First-principles data

r²SCAN on r²SCAN+rVV10 geometries predicts that a C atom (bonded to 2 O and C) of intact adsorbed acetic acid on bare a-InGaZnO₄ surface (adsorption density 0.86 nm⁻²) (remark: one small patch, and a learned potential made the glass; at best metastable, as a reacted form is lower) has a ground-state q_Bader(C) of 1.63 e.
TASK gives an O vacancy near the interface of amorphous SiO2 on amorphous InGaZnO4 (model 2) (1.7 Å into the amorphous SiO2 from interface 1, at a site bonded to 2 Si) (remark: one site in one model; includes a wider rearrangement of the stack; not converged with the cell's size; the same calculation in HSE06 missed its lab check) a trap energy E_T − E_V for the +2/0 transition, with respect to the a-InGaZnO₄ valence band of 1.30 eV.
ωB97M(2)//PBE0-D3(BJ) predicts that the gas-phase reaction ZnCl(NHEt) → ZnCl(NH2) + C2H4 (remark: not checked against measurements) has a ΔH^‡(298 K), single step of 275.8 kJ mol⁻¹.
PBE0-D3(BJ)/SMD//B3LYP-D4 gives the aqueous cleavage of the Si-O bond of Si(OH)F2-OSiH3 (a cluster model of SiO2) by water (helped by acetic acid) (3 further explicit waters, etchant at 1 mol/L, associative path) (remark: this method missed its lab check) a Gibbs energy of activation at 25 °C taken as the largest increase from the reactants or any preceding minimum of 40.8 kJ mol⁻¹ and a log10 of the Eyring rate constant per bond (s⁻¹) at 25 °C and 1 M etchant of 5.6.
LC-ωPBE-D3(BJ)/SMD//B3LYP-D4 with no outer waters gives the aqueous conversion of [In(C4H4O6)(H2O)4]⁺ (octahedral, singlet, ligand bound by 1 alcohol O and 1 carboxyl O, protonated at alcohol O and carboxyl O) to [In(C4H4O6)(H2O)3]⁺ (octahedral, singlet, ligand bound by 1 alcohol OH and 2 carboxyl O, protonated at alcohol O and coordinated alcohol O) (balanced by liquid water; ligand, in any protonation state: L-tartrate) (remark: not checked against measurements) a ΔG°(25 °C) of -6.0 kJ mol⁻¹.
HISS gives an O vacancy near the interface of Hf0.5Zr0.5O2/SiO2 on Si(001) (4.7 Å into the amorphous Hf0.5Zr0.5O2 from interface 3, the second interface of SiO2 with Hf0.5Zr0.5O2, at a site bonded to 2 Hf + 1 Zr) (remark: one site in one model; shallow levels aren't counted; includes a wider rearrangement of the stack; a lower structure may be missing) a most stable defect charge state with the Fermi energy at the top of the silicon valence band of 2 e and a stable defect charge at the n-type limit of the Si gap (E_F = E_CBM) of 0.00 e.
HSE06 on r²SCAN geometries gives an In atom (neighbours O at 2.07, 2.14, 2.17 and 2.33 Å; nearest metal Zn at 3.01 Å; 2.53 Å from the defect) at an O vacancy (charge +1; the missing O was bonded to 1 In and 3 Zn; nearest metals Zn at 1.9 Å, Zn at 2.5 Å, In at 2.5 Å, Zn at 2.7 Å and Zn at 3.0 Å) in amorphous InZnO_x (In/Zn = 1/2) (remark: a learned potential made the glass; this form is never the stable one in HSE06) a s-orbital spin population in the atom's PAW sphere of 0.071 electrons, a l = 1 projected spin population in the atom's PAW augmentation sphere of 0.052 electrons and an on-site d spin population (PAW sphere) of 0.007 electrons.
optB86b-vdW on r²SCAN geometries predicts that silver incorporated on the nitrogen sublattice in dititanium nitride [P42/mnm] (remark: not checked against measurements) has an E_sol(Ag) vs. bulk Ag and N₂ of 9.04 eV.
DFT-r2SCAN gives interstitial N in β-Si3N4 [P63/m] (net spin 1 μB at charge -2 and 0 μB at charge -3, in a metastable form at charge -2) (remark: one charge is never the lowest (negative U); an unsure charge correction; such values missed their lab check) an effective phonon energy at charge -2, -2/-3 configuration coordinate of 48 meV, a lattice relaxation energy in charge state -3, starting from the relaxed structure of charge state -2 of 0.88 eV, a S_HR in charge state -3, from the geometry of charge state -2 of 14, an effective phonon energy at charge -3, -2/-3 configuration coordinate of 56 meV and a luminescence band width at 0 K for capture of an electron by the defect with charge -2 of 0.61 eV.
DFT (LDA) gives Sr₂TiO₄ in the Ruddlesden-Popper structure ((001) film clamped to the lattice of SrMoO3, space group Fmm2, the ideal Ruddlesden-Popper cell's axes a ≤ b) (remark: the same calculation in PBEsol on the r2SCAN+rVV10 structure missed its lab check; its symmetry isn't settled) a high-frequency dielectric constant along a of 5.06, an ε_∞ (E ∥ b) of 5.06 and a high-frequency dielectric constant along c of 4.87.
DD-RSH-CAM gives Zr on Sn's site in α-SnO [P4/nmm] a nearest-neighbour distance d_NN of Zr (neighbour: O), charge +2 of 2.02 angstrom, a Δr(Zr) from the lattice site, q = +2 of 0.16 angstrom, a nearest-neighbour distance d_NN of Zr (neighbour: O), charge +1 of 2.04 angstrom and a Δr(Zr) from the lattice site, q = +1 of 0.24 angstrom.
DD-RSH-CAM gives La replacing Li (La_Li) in LiNbO3-type LiTaO₃ a nearest-neighbour distance d_NN of La (neighbour: O), charge +2 of 2.26 angstrom, a Δr(La) from the lattice site, q = +2 of 0.50 angstrom, a nearest-neighbour distance d_NN of La (neighbour: O), charge +1 of 2.26 angstrom and a Δr(La) from the lattice site, q = +1 of 0.45 angstrom.